DFT results

* Si(111) terminated with one H per outermost Si atom, etch step (*Si)2SiF2 + HF(g) → (*Si)SiF3 + *SiH (HF breaking the Si-Si back bond; once the site has reacted with 1 HF), periodic surface cell, 1.15 nm² in area: HSE06-D3(BJ)//r2SCAN+rVV10 (remark: r2SCAN+rVV10 missed its lab check on barriers) forward activation barrier starting from the adsorbed reactant 1.41 eV, transition state energy with respect to the separated reactants 1.17 eV, reverse reaction barrier 2.19 eV
* α-cristobalite SiO2(101) with 4.9 single silanols per nm², reaction O-H* + SiMe3(NMe2) + H2O → O-SiMe3* + HNMe2 + H2O (first ligand exchange), 1.63 nm² cell: HSE06-D3(BJ)//r2SCAN+rVV10 (remark: r2SCAN+rVV10 missed its lab check on barriers; a lower path may exist) activation barrier from an intermediate 0.62 eV, ETS relative to separated reactants -1.09 eV, activation energy of the reverse reaction starting from the adsorbed products 0.99 eV, overall activation energy, largest rise from any state to a later one, with desorption included 1.01 eV
* otherwise H-covered Si(001) with a (2×1) reconstruction, reaction SnH4(g) → SnH3* + H* (dissociative adsorption) at the two atoms of one dimer (bare Ge and bare Ge), slab model with a 2.36 nm² lateral cell: HSE06-D3(BJ)//r2SCAN+rVV10 (remark: r2SCAN+rVV10 missed its lab check on barriers) surface reaction barrier from the adsorbed reactant, E_act 0.14 eV, ETS relative to separated reactants -0.47 eV, Ea,rev 1.85 eV
* TiN(100) (clean surface), reaction Mo(C6H6)2 → C12H11Mo* + H* (by C-H scission, on the surface's metal atoms), 1.16 nm² of surface per supercell: r2SCAN+rVV10 (remark: this method missed its lab check on barriers) ETS − EIS, with the adsorbed state as initial state (IS) 1.23 eV
* amorphous HfO2 with 6.7 OH per nm², reaction O-[C3H9Si]* + Hf(OtBu)4 → O-Hf(OtBu)3* + [C3H9Si]OtBu (Hf(OtBu)4 = tetrakis(tert-butoxo)hafnium) at a full inhibitor layer of (dimethylamino)trimethylsilane (bound by SiMe3(NMe2) + H* → SiC3H9* + C2H7N; 2.5 per nm²), less one molecule per cell,, 1.19 nm² cell: r2SCAN+rVV10 (remark: not checked against measurements; an unconfirmed saddle; crowded by its periodic images; one patch of a glass that a learned potential made) ETS − EIS, with the adsorbed state as initial state (IS) 1.87 eV
* Cl/Ge(111), reaction GeH4(g) + Cl* → H* + GeH3Cl(g) (exchange with a surface group; the two bonds swap partners) at a surface Ge atom, slab model with a 1.25 nm² lateral cell: HSE06-D3(BJ)//r2SCAN+rVV10 with a ωB97M-V cluster correction (remark: not checked against measurements) surface reaction barrier from the adsorbed reactant, E_act 2.02 eV, ETS relative to separated reactants 1.85 eV, activation energy of the reverse reaction starting from the adsorbed products 2.15 eV, overall activation energy, largest rise from any state to a later one, with desorption included 2.02 eV
* a-Si3N4 with 4.3 NH2/nm² and 4.3 NH/nm², reaction NH2* + triazole → C2H2N3* + NH3 (triazole = 1,2,4-triazole), 1.16 nm² of surface per supercell: ωB97M-V//r2SCAN+rVV10 (remark: r2SCAN+rVV10 missed its lab check on barriers; a lower path may exist; its edge-sharing tetrahedra may be unusually reactive; one patch of a glass that a learned potential made; the slab has a lower form) ETS − EIS, with the adsorbed state as initial state (IS) 1.42 eV, ETS relative to the separated reactants 0.31 eV
* fluorinated β-Ga2O3(010) with 11.6 F/nm², ligand transfer F* + Al(CH3)3 → CH3* + AlF(CH3)2, which hands CH3 to a top Ga atom (originally bonded to 3 F and 2 O), periodic surface cell, 1.37 nm² in area: RPBE//r2SCAN+rVV10 (remark: r2SCAN+rVV10 missed its lab check on barriers; a ligand has nearly transferred in the adsorbed state; the saddle may be that of another motion; the surface is metastable, as it has a lower form) forward activation barrier starting from the adsorbed reactant 0.27 eV
* amorphous Al2O3 with 7.2 OH/nm², reaction O-H* + Mo(cht)(CO)3 → O-Mo(CO)3(cht·H)* (Mo(cht)(CO)3 = tricarbonyl(cycloheptatriene)molybdenum), 1.11 nm² of surface per supercell: optB88-vdW//r2SCAN+rVV10 (remark: r2SCAN+rVV10 missed its lab check on barriers; a lower path may exist; one patch of a glass that a learned potential made; the slab has a lower form) ETS − EIS, with the adsorbed state as initial state (IS) 1.42 eV, ETS relative to the separated reactants 0.15 eV
* bare tetragonal W2N(001), of the β-Mo2N type, reaction aniline → C6H6N* + H* (by C-H scission, on the surface's metal atoms), 1.46 nm² of surface per supercell: optB88-vdW//r2SCAN+rVV10 (remark: r2SCAN+rVV10 missed its lab check on barriers; its electronic state is in doubt; the slab has a lower form) ETS − EIS, with the adsorbed state as initial state (IS) 0.65 eV, ETS relative to the separated reactants -2.33 eV
* bare (010) surface of α-MoO3, ligand transfer O* + Hacac → O-H* + acac*, which hands acac to a top Mo atom (originally bonded to 6 O), periodic surface cell, 1.29 nm² in area: r2SCAN+rVV10 (remark: not checked against measurements; the slab may be too thin) forward activation barrier starting from the adsorbed reactant 0.99 eV, transition state energy with respect to the separated reactants 0.58 eV, reverse reaction barrier 0.58 eV, overall barrier (largest rise from any state to a later one) 0.99 eV
* clean AlN(0001)-2×2 with Al adatoms, reaction Al(CH3)3(g) → Al(CH3)2* + CH3* (dissociative adsorption; Al(CH3)2 goes to the Al rest atom and CH3 to the Al adatom) at an adatom and the nearest rest atom (bare Al and bare Al), 1.00 nm² cell: r2SCAN+rVV10 (remark: this method missed its lab check on barriers; a lower path may exist; no saddle was found) activation barrier (from the start of the path) 0.00 eV